Simulation summary

Task: estimate the r2SCAN meta-GGA result for hexagonal MgAcSi [#194].
Answer: density 5.63 g/cm3, decomposition energy ΔE_d (compound minus competing phases) 41 meV atom⁻¹, energy of cohesion 3.78 eV atom⁻¹ and electronic density of states at the Fermi level N(E_F) 0.40 per eV per atom

Q: What does HSE06 hybrid DFT give for hexagonal LuHSe [#187]?
A: The theoretical band gap is 2.16 eV.

Q: What does r2SCAN meta-GGA give for cubic Ge6XeO12 [#217]?
A: The E_form is -1.64 eV atom⁻¹.

Q: What does the study of a defect (r2SCAN, against HSE06's band edges) give for interstitial H in Rb2PdH6 [Fm-3m]?
A: The E_form (mid-gap Fermi level, growth conditions favoring the defect) is 0.70 eV.

Q: What does VASP (PBE, one k-point) give for O in 2 µm thick Si doped to 8 × 10¹⁵ cm⁻³?
A: The energy of the first level measured from the valence-band edge is 0.726 eV, the depth of the last level below the bottom of the conduction band is 0.429 eV and the dark current density (log10) is -17.4 A/cm².

Q: What does RPBE give for the (001) surface plane of tetragonal Ni2CaGe2 [#139]?
A: The RPBE ΔE_ads(*H) is -0.06 eV, the RPBE ΔE_ads(*N) is 0.17 eV and the DFT-RPBE ΔΔE_ads(H − N) is -0.22 eV.

Task: estimate the HSE06 hybrid DFT result for tetragonal Be2CaN2 [#140].
Answer: theoretical lowest direct bandgap 3.79 eV

Task: estimate the band alignment in G0W0 (on r2SCAN's bands) result for the (001) surface plane of monoclinic SnNa2TeO6 [#14].
Answer: G0W0 ionization potential 7.62 eV and electron affinity χ of the lowest-energy surface from G_0W_0 3.83 eV

Q: What does r2SCAN meta-GGA give for trigonal GaScYBr [#156]?
A: The theoretical band gap is 0.00 eV.

Task: estimate the DFT code (r2SCAN) result for SnSe grown at 625 °C (anion share 0.7) with Li at a doping level of 10^19.3 cm⁻³.
Answer: log10 hole carrier concentration (cm-3) 20.10, base-10 logarithm of the compensating charge per cubic centimeter 15.23, log₁₀ solid solubility (cm⁻³) 20.36 and supersaturation of the dopant -0.267 eV

Q: What does r2SCAN meta-GGA give for reedmergnerite (NaSi3BO8)?
A: The E_form is -2.86 eV atom⁻¹.

Task: estimate the RPBE harmonic vibrations result for Ag3Pd/Pd(111), 150 °C.
Answer: frequency of the M–CO stretching mode for atop-bound CO 425 cm-1

Task: estimate the GGA-PBE result for the +1.5%-strained NC–Si(CH2)–O–Si–H dimer structure.
Answer: E_strain + E_steric 1.27 eV per dimer and IE 6.80 eV

Task: estimate the r2SCAN meta-GGA result for monoclinic ZnPb3BaF10 [#8].
Answer: density 7.08 g/cm3, decomposition energy ΔE_d (compound minus competing phases) 4 meV atom⁻¹ and energy of cohesion 4.28 eV atom⁻¹

Task: estimate the r2SCAN meta-GGA result for hexagonal Ir2Ca2I [#187] (face: (0 0 1)).
Answer: A({0001})/A_total from the Wulff construction 51 %

Task: estimate the r2SCAN meta-GGA result for hexagonal AuAg5Ac2Cs [#187].
Answer: theoretical band gap 0.00 eV

Q: What does r2SCAN meta-GGA give for the (201) surface plane of orthorhombic GaPd2La [#62]?
A: The work function is 3.56 eV.

Q: What does our DFT code (r2SCAN) give for niobium-doped MoSe2 with a dopant concentration of 10^20.7 cm⁻³, annealed at 675 °C after growth at 1100 °C, an anion share of 0.88 and a hydrogen partial pressure of 10^−4 bar (remark: in holes, at the solubility limit)?
A: The log10 of the maximum achievable doping in cm⁻³ is 20.88.

Task: estimate the a learned potential, on slabs that it relaxed and DFT didn't result for orthorhombic Sn2Rh [#64].
Answer: Wulff-averaged surface energy from slabs optimized by a machine learning interatomic potential without DFT relaxation 1.26 J/m^2, Wulff area fraction of the main facet family from slabs relaxed with a machine-learning potential but not with DFT 29 %, equilibrium crystal shape (ECS) flatness (slabs relaxed by ML potential, not DFT) 1.01, elongation of the equilibrium crystal shape from slabs relaxed with a machine-learned potential rather than DFT 1.04 and equilibrium morphology sphericity (slabs optimised by ML potential, not by DFT) 0.96

Task: estimate the r2SCAN+rVV10 result for trigonal Zn2HgF6 [#162].
Answer: electron band mass 0.45 m_e

Task: estimate the GGA-PBE result for the (100) surface plane of orthorhombic Tl5La3 [#63].
Answer: surface energy per unit area 0.73 J/m^2

Task: estimate the VASP (r2SCAN) result for Si with 9×10¹⁴ cm⁻³ Al at +0.36% strain (remark: the next with an even envelope).
Answer: separation from the next energy level 26.6 meV

Q: What does r2SCAN+rVV10 give for the (0001) surface of alpha-MgCl2 [R-3m]?
A: The surface energy per unit area is 0.10 J/m^2.

Q: What does band alignment (HSE06, as a correction to r2SCAN+rVV10) give for the (0001) surface of Bi2ThO4S [R-3m] (against: water)?
A: The HER driving force of conduction-band electrons at pH 7 from HSE06 is 0.19 eV, the OER driving force of photogenerated holes at pH 7 from HSE06 is 1.62 eV and the HSE06 minimum band-edge margin for overall water splitting at neutral pH is 0.19 eV.

In the lab, Tl4V2O7 (phase not stated) shows a density of 8.21 g/cm³ (292 K).
Task: estimate the r2SCAN+rVV10 result for Tl4V2O7 [P-3m1].
Answer: density 7.45 g/cm3, decomposition energy ΔE_d (compound minus competing phases) -22 meV atom⁻¹ and energy of cohesion 4.90 eV atom⁻¹

Q: What does HSE06 hybrid DFT give for orthorhombic AuKS [#63]?
A: The theoretical band gap is 2.99 eV.

Task: estimate the r2SCAN meta-GGA result for the (101) surface of SrNi2Ge2 [I4/mmm] (no spin).
Answer: surface energy per unit area 1.04 J/m^2

Task: estimate the DFT code (r2SCAN) result for MoTe2 grown at 650 °C (anion share 0.3) with Nb at a doping level of 10^18.5 cm⁻³.
Answer: log10 hole carrier concentration (cm-3) 18.35 and supersaturation of the dopant -0.774 eV

Task: estimate the r2SCAN+rVV10 result for Ba11Te9F4 [R-3m].
Answer: E_form -2.59 eV atom⁻¹

Task: estimate the HSE06+D3 result for delafossite copper gallium oxide [#166].
Answer: net spin moment 0.00 μB/atom

Task: estimate the r2SCAN+rVV10 result for trigonal Be2EuAs2 [#164].
Answer: site magnetic moment (max.) 6.79 Bohr magnetons, magnetic polarization J 0.90 T, absolute value of the spin polarization at E_F 100 % and energy advantage of parallel spin alignment over the best alternative arrangement 7 meV per magnetic atom

Q: What does r2SCAN meta-GGA give for monoclinic In4Pt3 [#12]?
A: The net spin moment is 0.00 μB/atom.